Simulation summary

r²SCAN run on monoclinic InPt8Pd2 [C2/m, #12] finished: Pd 4d PDOS per atom integrated over occupied states = 9.2, mean energy of the filled palladium 4d states measured from the Fermi level = -2.70 eV, Pt 5d PDOS per atom integrated over occupied states = 9.0, mean energy of the filled platinum 5d states measured from the Fermi level = -3.22 eV, In 5s PDOS per atom integrated over occupied states = 1.1, mean energy of the filled indium 5s states measured from the Fermi level = -7.24 eV